Simulation summary

[HSE06 with spin–orbit coupling] orthorhombic AgAsS (Pnma): undoped carriers of each sign (300 K) = 1.1e+14 per cm³, undoped carriers of each sign (600 K) = 1.2e+17 per cm³, undoped carriers of each sign (900 K) = 1.7e+18 per cm³
[r2SCAN+U and HSE06] monoclinic LiFeP2O7 (P2_1): strongest infrared line = 1096 cm-1, strongest infrared line's intensity = 2026 km/mol, total infrared intensity = 9859 km/mol, highest polar longitudinal frequency = 1257 cm-1
[r²SCAN] rhombohedral Sr3Lu4O9 (R32): energy of formation = -3.48 eV per atom
[r2SCAN+rVV10] K2AgNbS4 (Fddd) (remark: has imaginary modes): most imaginary phonon frequency = -22 cm-1, highest phonon frequency = 453 cm-1
[r²SCAN] wolframite InTaO4 (P2/c): band edge's slope at 300 K (conduction edge at a fixed lattice) = -0.22 meV/K, band edge's zero point shift (conduction edge at a fixed lattice) = -202 meV, band edge's shift at 300 K (conduction edge at a fixed lattice) = -237 meV
[r²SCAN] MgZnS2 (Cm), at 300 K: lattice thermal conductivity = 14 W/(m K), isotopically pure lattice thermal conductivity = 14 W/(m K), lattice thermal conductivity in 100 nm grains = 6.4 W/(m K), lattice thermal diffusivity = 7.8 mm²/s, isochoric heat capacity = 1.75 MJ/(m³ K), heat capacity weighted anharmonic linewidth percent of frequency = 1.1
[r2SCAN+U] monoclinic Ba2Ni3O8 (C2/m), T = 300 K: lattice thermal conductivity within one 100 nm grain (a) = 4.2 W/(m K), lattice thermal conductivity within one 100 nm grain (b) = 5.9 W/(m K), lattice thermal conductivity within one 100 nm grain (c) = 7.2 W/(m K)
[r²SCAN] triclinic Ca4Ti4GeSi3O20 (P1) (remark: signs depend on the cell's orientation): Pockels coefficient (r32) = -5.01 pm/V, Pockels coefficient (r31) = 2.64 pm/V, Pockels coefficient (r42) = -2.00 pm/V, Pockels coefficient (r41) = 0.51 pm/V, Pockels coefficient (r51) = -0.40 pm/V, Pockels coefficient (r33) = -0.37 pm/V
[r²SCAN] orthorhombic Sc2Se2S (Immm), T = 600 K: median free path (heat carriers) = 16 nm, median speed (heat carriers) = 2.8 km/s, median lifetime (heat carriers) = 5.4 ps
[r2SCAN+U and HSE06] orthorhombic Ca2AlCrO5 (Ima2): static permittivity = 12.2
[r2SCAN with spin–orbit coupling] BaMgSnSb2 (Cmc21) (remark: The undoped crystal's own electrons and holes change the coefficient by 10 μV/K or more up to 10²¹ per cm³ at 300 K, up to 10²¹ at 600 K and up to 10²¹ at 900 K, and the second set's often at heavier doping and lower temperature too. Those values, of which some even have their sign reversed, hang on the overlap, and on giving electrons and holes the same relaxation time. r2SCAN can close a real gap. HSE06 gives these bands no gap): undoped Seebeck coefficient (c, 300 K) = 6 μV/K, undoped Seebeck coefficient (c, 600 K) = 9 μV/K, undoped Seebeck coefficient (c, 900 K) = 11 μV/K
[HSE06 with spin–orbit coupling] monoclinic Cu2ZrSe3 (C2/m): undoped carriers of each sign (600 K) = 3.4e+15 per cm³, undoped carriers of each sign (900 K) = 2e+17 per cm³
[r²SCAN] rhombohedral Ca2Pd3O8 (R-3m), T = 600 K: lattice thermal conductivity (a) = 14 W/(m K), lattice thermal conductivity (b) = 14 W/(m K), lattice thermal conductivity (c) = 7.7 W/(m K)
[r2SCAN+rVV10] monoclinic C8H8K2O8Zn (C2/c): vibrational free energy (50 K) = 171 meV/atom, vibrational free energy (100 K) = 169 meV/atom, vibrational free energy (200 K) = 161 meV/atom, vibrational free energy (298 K) = 148 meV/atom, vibrational free energy (600 K) = 85 meV/atom, vibrational free energy (1000 K) = -40 meV/atom
[r²SCAN] tetragonal TaVO5 (P4/n), T = 300 K: frequency below which heat is carried in 100 nm grains (50%) = 83 cm-1, frequency below which heat is carried in 100 nm grains (90%) = 302 cm-1
[r²SCAN] wurtzite-derived Mg2SbN3, T = 600 K: lattice thermal conductivity (a) = 17 W/(m K), lattice thermal conductivity (b) = 17 W/(m K), lattice thermal conductivity (c) = 21 W/(m K)
[r2SCAN+U+rVV10 and PBEsol+U] monoclinic V3WSe8 (Cm) (remark: signs depend on the cell's orientation): piezoelectric strain coefficient (d31) = -0.1 pC/N, piezoelectric strain coefficient (d32) = -1.1 pC/N, piezoelectric strain coefficient (d33) = 6.5 pC/N, piezoelectric strain coefficient (d35) = -0.5 pC/N
[HSE06 with spin–orbit coupling] monoclinic BS2F3 (C2/c), p-type carriers: highest power factor over relaxation time (300 K) = 24 ×10¹⁰ W/(m K² s), highest power factor over relaxation time (600 K) = 49 ×10¹⁰ W/(m K² s), highest power factor over relaxation time (900 K) = 67 ×10¹⁰ W/(m K² s)
[r2SCAN+rVV10] monoclinic SnTe2Se6 (C2/m), T = 300 K: frequency below which heat is carried in 100 nm grains (50%) = 40 cm-1, frequency below which heat is carried in 100 nm grains (90%) = 102 cm-1
[r²SCAN] zinc-blende BePo (F-43m) (remark: without LO-TO splitting): top optical phonon = 426 cm⁻¹
[r2SCAN with spin–orbit coupling] cubic BaBiO3 (Fm-3m), p-type carriers (remark: The undoped crystal's own electrons and holes change the coefficient by 10 μV/K or more up to 10²⁰ per cm³ at 300 K, up to 10²¹ at 600 K and up to 10²¹ at 900 K, and the second set's often at heavier doping and lower temperature too. Those values, of which some even have their sign reversed, hang on the overlap, and on giving electrons and holes the same relaxation time. r2SCAN can close a real gap. HSE06 gives these bands a gap of 0.26 eV): Seebeck coefficient at 300 K (doping 1e+18 per cm³) = 17 μV/K, Seebeck coefficient at 300 K (doping 1e+19 per cm³) = 23 μV/K, Seebeck coefficient at 300 K (doping 1e+20 per cm³) = 71 μV/K, Seebeck coefficient at 300 K (doping 1e+21 per cm³) = 57 μV/K
[HSE06 with spin–orbit coupling] low-temperature monoclinic Na2B12H12, electron carriers: Seebeck coefficient at 600 K (doping 1e+18 per cm³) = -508 μV/K, Seebeck coefficient at 600 K (doping 1e+19 per cm³) = -313 μV/K, Seebeck coefficient at 600 K (doping 1e+20 per cm³) = -136 μV/K
[r2SCAN+U] rhombohedral BaNi2(PO4)2 (R-3): highest phonon frequency = 1166 cm-1, mean phonon frequency = 456 cm-1, Debye temperature of the mean phonon frequency = 874 K, widest phonon gap = 303 cm-1, zero point energy = 84.7 meV/atom, isochoric specific heat at 298 K = 0.496 J/(g K)
[HSE06 with spin–orbit coupling] monoclinic BaSF (C2/m), electron carriers: Seebeck coefficient at 300 K (doping 1e+18 per cm³) = -648 μV/K, Seebeck coefficient at 300 K (doping 1e+19 per cm³) = -451 μV/K, Seebeck coefficient at 300 K (doping 1e+20 per cm³) = -259 μV/K, Seebeck coefficient at 300 K (doping 1e+21 per cm³) = -104 μV/K
[r2SCAN with spin–orbit coupling] monoclinic NaBaScSi2O7 (P2_1/m), p-type carriers: Seebeck coefficient at 600 K (doping 1e+18 per cm³) = 766 μV/K, Seebeck coefficient at 600 K (doping 1e+19 per cm³) = 568 μV/K, Seebeck coefficient at 600 K (doping 1e+20 per cm³) = 370 μV/K, Seebeck coefficient at 600 K (doping 1e+21 per cm³) = 178 μV/K
[r2SCAN+rVV10] CaMg2Sb2 (P-3m1), at 300 K: lattice thermal conductivity within one 100 nm grain (a) = 3.8 W/(m K), lattice thermal conductivity within one 100 nm grain (b) = 3.8 W/(m K), lattice thermal conductivity within one 100 nm grain (c) = 3.0 W/(m K)
[HSE06 with spin–orbit coupling] orthorhombic ZnBeS2 (Pmc2_1), electron carriers: highest power factor over relaxation time (with a coefficient of at least 100 microvolt per K, 300 K) = 13 ×10¹⁰ W/(m K² s), highest power factor over relaxation time (with a coefficient of at least 100 microvolt per K, 600 K) = 48 ×10¹⁰ W/(m K² s)
[r²SCAN] CdGaPS (R3m): highest polar longitudinal frequency = 371 cm-1
[r2SCAN+U] Mn3Ga2O8 (C2/m), at 300 K: median speed (heat carriers along the best direction) = 3.1 km/s, median lifetime (heat carriers along the best direction) = 14 ps
[r²SCAN] Ca2Si5N8 (Cc): isochoric specific heat at 298 K = 0.671 J/(g K)
[r²SCAN] rhombohedral K2Zr(BO3)2 (R-3m), T = 600 K: median speed (heat carriers along the best direction) = 2.4 km/s, median lifetime (heat carriers along the best direction) = 1.1 ps
[r²SCAN] tetragonal CaCu2F8 (I422): powder d = 0.00 pm/V, largest d with pump and harmonic polarised alike = 0.00 pm/V